Relaxed structures from a DFT study of Si on Hf's site near the interface of amorphous HfO2 on amorphous In3GaZn2O8

They can include metastable forms and reference structures, such as a clean host or a free molecule. Learned potentials proposed many of the starting structures, and made any amorphous part.

A periodic cell (Ga20Hf79In60O320SiZn40), relaxed in HSE06:
520
Lattice="11 11 0 -11 11 0 0 0 26.6804" pbc="T T T"
O 5.21 14.403 0.084
In -9.277 9.309 0.249
O 4.365 5.737 0.272
In 1.736 9.212 0.275
O 4.363 16.941 0.349
O 5.055 10.992 0.517
O -5.962 11.094 0.561
Ga 0.787 4.096 0.74
O 3.509 8.259 0.691
O -7.511 8.38 0.737
Ga 0.829 15.088 0.772
In -1.405 1.85 0.926
O -0.529 5.398 0.944
O -0.473 16.424 0.918
In -1.359 12.839 0.963
O 0.454 7.739 1.108
Zn 5.006 12.802 1.135
Zn -5.938 12.948 1.15
O 0.43 18.814 1.099
O -3.954 5.393 1.41
Zn 6.912 7.402 1.384
Zn -4.085 7.464 1.436
O 7.426 9.68 1.441
O -3.948 16.308 1.39
O -3.593 9.711 1.463
O -2.134 18.37 1.521
O -2.123 7.4 1.606
In -1.397 9.419 1.803
In -1.395 20.421 1.768
O 0.568 2.617 1.91
O 1.943 5.067 1.943
O 0.686 10.179 1.905
In 1.87 11.918 1.948
O 0.608 13.599 1.926
O 0.69 21.243 1.885
In 3.667 6.509 2.05
In 4.846 9.497 1.961
In -6.164 9.587 1.991
In -9.123 11.986 1.965
O 1.956 16.095 1.962
Zn 5.799 15.108 2.083
In 3.661 17.596 2.151
Zn -3.789 11.438 2.326
Zn 7.203 11.415 2.297
In -2.09 16.285 2.335
In -2.132 5.281 2.377
Ga 0.741 6.445 2.423
Ga 0.734 17.484 2.384
O -1.766 11.425 2.49
O 9.224 11.427 2.455
O 3.521 13.124 2.464
O -7.446 13.18 2.464
O -4.531 13.321 2.518
O 6.424 13.264 2.48
Zn -5.018 15.173 2.475
O 5.39 7.604 2.726
O -1.862 3.219 2.782
O -5.618 7.692 2.772
O -1.809 14.227 2.774
O 3.102 10.38 2.92
O -7.912 10.455 2.951
Zn 3.009 3.852 3.269
O 2.143 7.346 3.262
Zn 3.053 14.84 3.264
O 4.641 16.042 3.348
O 2.096 18.397 3.272
O 4.607 5.049 3.431
O 5.751 10.682 3.543
O -5.246 10.753 3.577
O -0.511 17.007 3.64
O -0.505 5.967 3.671
In 1.52 9.225 3.697
In 1.496 20.287 3.688
Zn 4.193 11.822 3.85
O -0.748 9.099 3.901
Zn -6.816 11.879 3.889
Zn 7.672 13.485 3.949
O -0.774 20.122 3.869
In -0.024 3.359 4.003
Zn -3.206 13.458 3.98
In 0.024 14.345 4.007
O -3.107 16.611 4.228
O 0.652 1.279 4.299
O -3.095 5.641 4.278
O 0.653 12.257 4.298
In -1.076 11.108 4.536
In 9.903 11.151 4.5
In -5.222 6.541 4.632
In -1.783 18.398 4.65
O 1.828 4.006 4.748
In 5.743 6.579 4.654
In -1.781 7.393 4.673
O 7.258 8.09 4.843
O 1.871 14.993 4.752
O -3.741 8.101 4.867
O -2.999 11.688 4.938
O 7.965 11.688 4.921
In -4.398 9.934 5.328
In 6.624 9.927 5.309
O 3.465 12.273 5.523
O -7.548 12.301 5.563
O -1.18 14.677 5.642
O 3.811 17.883 5.65
O -1.215 3.66 5.652
O 3.811 6.889 5.679
O -9.182 9.308 5.738
O 1.825 9.304 5.75
O -3.916 14.094 5.698
O 7.032 14.093 5.701
Ga -2.925 4.639 5.871
Ga -2.899 15.656 5.857
In 2.59 5.237 6.228
In 1.519 12.028 6.223
In 2.601 16.241 6.245
O -6.282 9.685 6.337
O 4.735 9.666 6.323
In -9.494 12.046 6.256
O -4.676 16.515 6.338
O -4.707 5.504 6.358
Ga -7.68 8.444 6.498
Ga 3.325 8.448 6.519
O -0.369 10.997 6.545
O 10.605 10.994 6.507
O -1.132 18.867 6.546
O -1.105 7.876 6.561
Ga 4.275 11.36 6.915
In 7.592 12.419 6.936
Zn -5.483 14.573 6.882
Zn 5.483 14.591 6.927
Zn 0.292 9.135 6.993
Ga -6.748 11.375 6.966
In -3.356 12.42 6.953
Zn 0.275 20.127 6.953
O -3.538 10.356 7.183
O 7.416 10.356 7.194
O -5.421 12.554 7.393
O 5.538 12.557 7.437
O 3.845 4.25 7.491
O -2.212 5.261 7.481
O 1.007 5.462 7.492
O -2.195 16.245 7.492
O 1.006 16.467 7.494
O 3.808 15.25 7.555
In -0.437 3.921 7.665
In -0.412 14.928 7.678
O 0.824 2.19 7.91
Ga -1.864 6.994 7.941
O -8.287 11.232 7.937
O 2.741 11.197 7.897
O 0.873 13.187 7.905
Ga -1.879 17.993 7.942
O -1.954 2.277 8.069
O -1.891 13.289 8.08
Zn -4.679 6.029 8.177
O 2.78 8.069 8.241
Zn -4.681 17.025 8.158
O 2.76 19.063 8.217
In 10.267 11.542 8.554
In -0.667 11.569 8.606
O -3.471 7.528 8.73
O 7.503 7.531 8.713
O -4.668 15.053 8.82
O 6.289 15.051 8.843
O 0.421 20.721 8.836
O 0.472 9.734 8.882
Zn 1.459 6.664 8.985
Zn 1.459 17.661 9.007
In -3.948 9.63 9.055
In 7.014 9.655 9.082
Zn 2.27 12.75 9.165
O -0.61 6.99 9.294
O -0.619 17.966 9.289
Zn -5.54 12.34 9.418
Zn -8.893 12.867 9.354
In 4.292 4.408 9.548
In -8.462 9.724 9.518
O -5.89 10.41 9.516
Zn 5.399 12.327 9.466
In 2.594 9.719 9.558
O 5.016 10.378 9.582
In 4.256 15.452 9.63
In -2.996 3.343 9.738
O -1.957 10.042 9.731
O 9.004 10.017 9.742
O 7.265 12.227 9.747
O -0.966 4.194 9.78
O -5.737 6.401 9.824
O 5.231 6.389 9.811
O -3.678 12.306 9.757
In -2.946 14.351 9.761
O -7.036 13.397 9.886
O 3.912 13.431 9.925
O -0.895 15.177 9.86
Ga -0.55 19.763 10.243
O 2.642 5.587 10.255
Ga -0.518 8.767 10.269
O 2.595 16.632 10.316
O -0.599 1.156 10.505
O -0.549 12.187 10.576
O 1.304 7.977 10.714
O -8.749 11.392 10.745
O 2.271 11.469 10.694
O 1.239 19.031 10.719
Ga -1.207 5.861 10.769
Ga -1.21 16.857 10.785
In 6.965 7.014 10.929
In -3.98 7.05 10.968
O -2.994 5.24 11.146
In 3.74 7.114 11.147
O -3.014 16.213 11.118
In 3.814 18.161 11.138
O 1.633 2.905 11.17
O -4.29 9.091 11.155
O 6.673 9.054 11.17
O -1.846 7.628 11.34
In -2.481 11.545 11.252
In 8.506 11.572 11.263
O -1.913 18.603 11.287
O -7.396 9.143 11.35
O 3.558 9.097 11.472
Ga -5.818 10.098 11.478
Ga 5.153 10.083 11.54
In -0.401 2.984 11.567
O -2.499 2.687 11.743
In -0.371 13.974 11.698
O -2.442 13.661 11.83
Zn -10.304 11.313 11.858
Zn 0.778 11.318 11.881
In -7.49 12.829 11.922
O 1.656 14.014 11.855
In 3.486 12.902 11.988
O 4.078 15.096 12.041
In 2.025 4.694 12.118
O -0.226 9.636 12.082
O -6.958 14.98 12.111
O -0.307 20.634 12.093
O -0.134 5.19 12.153
O -5.596 11.836 12.229
O 5.352 11.858 12.248
In 2.034 15.938 12.339
O -0.188 16.246 12.271
O -5.468 6.726 12.529
O 5.396 6.678 12.523
In 1.261 8.237 12.782
In 1.208 19.235 12.784
Zn -2.951 4.174 12.89
Zn -2.97 15.2 12.863
O 2.84 17.761 13.021
In -2.031 19.791 13
O -0.258 1.47 13.136
In -1.914 8.748 13.112
O -2.871 10.732 13.092
O 8.073 10.773 13.105
O 2.575 6.504 13.151
Ga 5.057 16.072 13.201
Ga 4.968 5.021 13.26
O -0.077 12.402 13.289
O 2.588 11.708 13.524
O 5.227 9.735 13.55
O -5.871 9.766 13.606
O -8.432 11.936 13.576
O -0.508 18.346 13.736
O -4.565 15.111 13.824
O 6.421 15.057 13.82
O 1.163 3.833 13.929
O -0.352 7.419 13.855
Zn 5.82 7.933 14.011
Zn -5.25 7.969 14.059
Si -0.366 16.74 14.089
O -3.339 7.843 14.217
O 7.69 7.767 14.157
Hf -4.736 11.34 14.216
Hf 6.254 11.377 14.226
O -1.601 15.59 14.228
Hf -0.063 5.5 14.347
Zn 3.456 10.128 14.338
Zn -7.703 10.227 14.313
O -1.825 4.545 14.414
O 1.201 16.375 14.375
Zn -1.435 11.717 14.523
O 2.226 8.652 14.595
O 2.076 19.722 14.577
Hf 1.088 1.919 14.683
Zn 9.593 11.692 14.671
O 4.277 16.191 14.891
O 4.313 5.242 14.984
Hf 1.215 12.229 14.967
O -5.743 12.917 15.105
O 5.199 12.931 15.09
Hf 3.077 6.901 15.318
O -10.677 10.913 15.334
Hf 2.918 17.726 15.316
O 0.159 10.558 15.428
O -3.062 11.469 15.443
O 7.882 11.403 15.528
Zn -2.749 6.743 15.624
Zn -2.667 17.818 15.642
O -0.66 2.381 15.664
O -6.346 7.833 15.71
O 4.812 7.91 15.689
O -0.466 13.276 15.666
O 1.444 5.805 15.808
Hf -5.12 14.927 15.799
Hf 5.763 14.893 15.765
O -0.809 16.997 15.884
O 5.434 10.616 15.985
O 2.46 13.389 16.039
O -5.357 10.628 16.092
O 2.682 10.86 16.148
O -1.034 5.927 16.233
O -8.607 13.34 16.211
O -8.01 10.696 16.272
O -3.377 13.919 16.33
Hf -1.52 14.843 16.276
O -4.111 5.452 16.4
O 7.452 13.849 16.425
O -4.073 16.55 16.351
Hf -1.764 3.858 16.456
Hf 1.245 20.73 16.633
Hf 1.2 9.55 16.834
Hf -6.737 12.2 16.772
Hf 4.178 12.174 16.755
O 2.257 16.446 16.868
O 1.939 18.791 16.866
O -3.455 7.92 17.115
O 7.609 7.96 17.127
O 2.316 7.797 17.186
Hf -5.314 8.865 17.174
Hf 5.745 8.935 17.199
Hf -3.195 12.021 17.335
O -6.381 14.386 17.284
O 4.497 14.442 17.297
Hf 7.768 12.046 17.419
O -0.452 19.282 17.401
O -0.348 8.22 17.473
O 0.209 15.163 17.534
Hf 0.479 17.419 17.481
O 0.115 4.106 17.602
Hf 0.563 6.337 17.628
Hf 2.187 14.541 17.695
O -1.604 10.728 17.764
O 9.43 10.759 17.758
Hf 2.009 3.315 17.892
O -2.144 15.852 17.991
O -2.355 4.697 18.239
O -5.073 12.282 18.226
O 5.811 12.325 18.18
O -1.762 13.175 18.239
O -1.742 2.156 18.275
Hf -3.804 17.028 18.322
Hf -3.951 5.974 18.373
Hf -2.084 8.828 18.434
O 4.406 9.95 18.447
Hf -2.045 19.892 18.434
O -5.725 7.327 18.487
O 5.281 7.447 18.464
O -3.86 10.028 18.489
O 7.115 10.132 18.464
O -9.731 10.64 18.49
O 1.162 10.617 18.532
O 3.25 12.791 18.517
O -6.517 9.834 18.594
O -7.635 12.873 18.636
O 2.149 5.189 18.694
O 0.925 2.142 19.135
O 0.821 13.176 19.093
O -4.953 15.761 19.161
Hf -0.478 0.579 19.261
Hf -0.581 11.655 19.272
O 6.057 15.624 19.326
Hf -5.771 14 19.384
Hf 4.977 13.99 19.408
Hf -0.845 14.734 19.371
O -0.05 16.881 19.437
Hf -0.967 3.707 19.489
O -0.331 5.884 19.532
O -2.719 7.164 19.528
Hf 3.663 8.249 19.478
O 2.748 15.351 19.466
O -2.55 18.187 19.514
Hf -7.134 8.139 19.723
O 1.55 7.781 19.787
O 1.819 18.653 19.835
Hf -5.061 10.761 20.019
Hf 5.878 10.902 20.007
O -0.929 20.485 20.044
O -1.067 9.468 20.088
Hf -8.475 11.673 20.073
Hf 2.371 11.798 20.067
O 6.682 13.116 20.354
O -4.172 13.418 20.428
O -2.331 15.584 20.523
Hf 1.548 5.831 20.629
Hf 1.756 16.644 20.643
O -1.132 1.936 20.721
O 3.661 6.59 20.651
O -6.465 12.066 20.697
O 4.353 12.137 20.676
O -1.266 13.058 20.718
O -2.345 4.457 20.82
O 2.66 9.838 20.778
O 5.021 9.149 20.871
O -8.206 9.768 20.855
O 3.877 17.489 20.867
O 0.504 4.016 21.033
O -5.831 9.098 21.05
O -10.307 11.191 21.014
O 0.542 11.273 21.038
O -6.662 14.732 21.092
O 0.337 15.09 21.136
Hf -1.563 17.319 21.129
Hf -1.716 6.336 21.178
Hf 0.695 9.121 21.194
Hf 0.795 20.05 21.194
O 7.322 10.568 21.308
O -3.605 10.718 21.328
O 4.786 14.671 21.423
O -8.645 12.96 21.686
O 2.238 13.069 21.729
Hf 7.139 14.41 21.79
O 0.122 7 21.869
Hf -3.397 14.469 21.876
O 0.203 18.024 21.88
Hf 0.384 2.166 22.045
O -2.957 7.682 22.068
Hf 0.222 13.22 22.126
O -2.831 18.583 22.071
Hf 4.45 5.53 22.202
O -4.524 16.192 22.321
O -4.485 5.316 22.433
O 2.283 5.65 22.517
Hf 4.506 16.542 22.538
Hf 3.886 9.174 22.593
Hf 8.275 9.515 22.602
Hf -2.711 9.579 22.606
Hf -6.799 13.215 22.623
O 2.303 16.581 22.576
Hf -7.075 9.262 22.725
Hf 4.076 13.146 22.713
O 1.97 8.561 22.815
O -0.719 9.419 22.835
O -0.704 20.409 22.782
O 2.021 19.588 22.878
O -2.063 16.314 22.98
O -2.005 5.6 23.139
O 4.193 11.06 23.116
O -2.31 2.783 23.166
O 4.832 7.397 23.221
O -6.763 11.158 23.17
O -4.73 13.386 23.171
O -2.017 13.63 23.248
O 6.13 13.282 23.257
O -6.142 7.516 23.383
O -6.905 15.085 23.592
O 0.655 0.694 23.717
O 0.597 11.718 23.746
Hf -3.662 17.569 23.739
O 0.341 3.236 23.789
Hf -3.666 6.689 23.814
Hf 1.341 6.861 23.808
O 4.025 15.005 23.793
Hf 1.372 17.869 23.791
O 0.457 14.293 23.87
O 7.351 8.642 24.203
O -3.608 8.729 24.245
O -2.335 10.961 24.228
O 8.657 10.951 24.152
Hf -1.344 4.229 24.483
Hf -3.427 12.734 24.627
Hf 7.553 12.711 24.593
O 3.203 12.78 24.63
O -7.774 12.956 24.578
Hf -1.264 15.264 24.569
Hf -0.459 10.272 24.717
Hf -0.461 21.269 24.654
O 3.765 9.182 24.817
O -5.273 5.831 24.947
O 5.824 5.829 24.948
O -0.047 5.905 24.95
O -7.249 9.339 24.909
O -4.836 11.248 24.949
O 6.142 11.189 24.924
O -0.004 16.931 24.919
O 2.837 6.299 25.004
O 2.869 17.347 25.019
O 0.606 8.509 25.246
O 0.612 19.532 25.239
Hf 1.143 1.932 25.267
Hf 4.133 11.081 25.276
Hf -6.845 11.263 25.318
Hf 1.178 12.932 25.277
O -2.972 14.539 25.431
O -2.488 17.217 25.39
O -2.987 3.495 25.487
O -2.606 6.258 25.541
Hf 4.53 7.369 25.541
Hf 3.812 4.305 25.557
Hf -6.49 7.502 25.619
Hf 3.843 15.45 25.728
Hf 7.315 9.902 26.04
Hf -3.652 9.951 26.06
O -0.156 0.588 26.172
O -0.438 3.146 26.188
O -1.666 9.183 26.241
O -0.122 11.602 26.225
O -0.418 14.156 26.23
O -1.686 20.171 26.179
O 2.115 3.556 26.263
Zn -4.126 4.843 26.25
O 2.168 14.545 26.305
Zn -4.285 15.664 26.283
Hf -0.932 18.149 26.343
Hf -0.942 7.112 26.383
O -5.752 14.166 26.36
O -4.881 8.332 26.497
O 6.077 8.299 26.502
O 2.399 11.245 26.544
O -8.625 11.392 26.521
O -3.01 12 26.601
O 7.972 11.952 26.558
